{"formula": "Pnma GeS(001)/I4̄2d CuBSe₂(101) interface", "xc": "r2SCAN+rVV10 with HSE06 band edges", "valence offset (film less substrate) [eV]": 0.12, "conduction offset (film less substrate) [eV]": -0.54}
{"formula": "Al₃Sc(111)/AlF₃(112̄0) interface", "xc": "r2SCAN+rVV10", "spacing [Å]": 2.05}
{"formula": "Lu3Si5 on Ge(111)", "xc": "r²SCAN", "interface energy [J/m²]": 0.30}
{"formula": "Ni(111) on WO2(100) (tugarinovite structure)", "xc": "r2SCAN+rVV10", "spacing [Å]": 1.73}